Calculated properties

Task: estimate the PET-OMat-S (machine-learned potential) result for Ca₂MgHgN₂I₂ (Cmm2, #35).
Answer: enthalpy of formation -0.7 eV per atom

Q: What does DFT-PBEsol give for PbHfNAs (P3m1, #156) (remark: doubtful: it includes the strain energy of another functional's geometry)?
A: The enthalpy of formation is -0.6 eV per atom.

Task: estimate the MACE-MPA-0 (machine-learned potential) result for Nb₂W₂C₃N (Fmm2, #42).
Answer: enthalpy of formation -0.3 eV per atom

Q: What does DFT-PBEsol give for HgZnPt₂F₁₂ (P-1, #2)?
A: The enthalpy of formation is -1.7 eV per atom.

Task: estimate the r2SCAN+rVV10 result for Pt₃PdGe₂Si₂ (Pm, #6) (remark: doubtful: it includes the strain energy of another functional's geometry).
Answer: enthalpy of formation -0.6 eV per atom

Q: What does DFT-PBE give for RuIrSi4 (R-3m)?
A: The enthalpy of formation is -0.4 eV per atom.

Q: What does r2SCAN+D3(BJ) give for ordered Sb₂S₁.₅Te₁.₅ (P2/m, #10)?
A: The enthalpy of formation is -0.2 eV per atom.

Task: estimate the PET-MAD-S 1.6 (machine-learned potential) result for InAlAsN (Pmm2, #25) (remark: doubtful: it relaxed to a cell whose proportions differ from the given one's by over 8%).
Answer: enthalpy of formation -0.4 eV per atom

Task: estimate the PET-OMat-S (machine-learned potential) result for TaHf₂C₃ (Immm, #71).
Answer: enthalpy of formation -0.9 eV per atom

Task: estimate the PET-OMat-S (machine-learned potential) result for TiCo₂PtSi₄ (Pm, #6).
Answer: enthalpy of formation -0.5 eV per atom

Q: What does DFT-PBE give for molybdenum phosphide (MoP) (Pnma, #62)?
A: The enthalpy of formation is -0.6 eV per atom.

Task: estimate the DFT-PBE result for Y₃Sc₂AlN₆ (P3m1, #156) (P3m1 order with 7% unlike pairs).
Answer: enthalpy of formation -1.6 eV per atom

Q: What does DFT-PBE give for Co₃NiSb₁₂ (R-3, #148)?
A: The enthalpy of formation is -0.2 eV per atom.

Q: What does PBE+D3(BJ) give for CuGa₅Te₈ (P-42m, #111) (remark: doubtful: it includes the strain energy of another functional's geometry)?
A: The enthalpy of formation is -0.2 eV per atom.

Task: estimate the PBE+D3(BJ) result for VPt₃SSe₇ (P3m1, #156).
Answer: enthalpy of formation -0.4 eV per atom

Q: What does DFT-PBEsol give for bismuth vanadate (BiVO₄) (Cmmm, #65)?
A: The enthalpy of formation is -1.7 eV per atom.

Q: What does r2SCAN+rVV10 give for SiGe (Imm2)?
A: The enthalpy of formation is 0.0 eV per atom.

Task: estimate the DFT-PBEsol result for Mg₃HgZn₂O₆ (P3m1, #156).
Answer: enthalpy of formation -1.8 eV per atom

Task: estimate the DFT-PBE result for Ba2SrZr3O9 (Amm2).
Answer: enthalpy of formation -3.3 eV per atom

Q: What does DFT (LDA) give for VPtSe₂Te₂ (Pm, #6) (remark: doubtful: it includes the strain energy of another functional's geometry)?
A: The enthalpy of formation is -0.4 eV per atom.

Q: What does DFT-r2SCAN give for ordered Mg₀.₂Hg₀.₈S (I-4, #82) (remark: doubtful)?
A: The enthalpy of formation is -0.5 eV per atom.

Q: What does DFT-PBEsol give for PdFe₂Co (P3m1, #156)?
A: The enthalpy of formation is 0.1 eV per atom.

Q: What does DFT-r2SCAN give for LaTi₂BiO₆ (R32, #155)?
A: The enthalpy of formation is -2.9 eV per atom.

Task: estimate the MACE-MPA-0 (machine-learned potential) result for CrCoCl₃Br₃ (R3, #146) (remark: doubtful: it includes the strain energy of another functional's geometry).
Answer: enthalpy of formation -0.8 eV per atom

Task: estimate the DFT-PBEsol result for Sr₂ZrPbO₆ (Fm-3m, #225).
Answer: enthalpy of formation -2.5 eV per atom

Q: What does WC give for HfW₂VO₈ (P-4m2, #115) (remark: doubtful: it includes the strain energy of another functional's geometry)?
A: The enthalpy of formation is -2.4 eV per atom.

Task: estimate the PET-OMat-S (machine-learned potential) result for RbAu3BrICl2 (P4/mmm) (remark: doubtful: it relaxed to a cell whose proportions differ from the given one's by over 8%).
Answer: enthalpy of formation -0.4 eV per atom

Q: What does PET-OMat-S (machine-learned potential) give for Pb₂HgSeTe₂ (I4mm, #107)?
A: The enthalpy of formation is -0.3 eV per atom.

Task: estimate the DFT-PBEsol result for beta-copper aluminum oxide.
Answer: enthalpy of formation -1.9 eV per atom

Q: What does rSCAN give for YAlN₂ (P4/mmm, #123)?
A: The enthalpy of formation is -1.2 eV per atom.

Q: What does DFT-PBEsol give for Ru₃NiRh₂Al₆ (Cmmm, #65)?
A: The enthalpy of formation is -0.8 eV per atom.

Task: estimate the DFT-PBE result for HfTa (I41/amd).
Answer: enthalpy of formation 0.2 eV per atom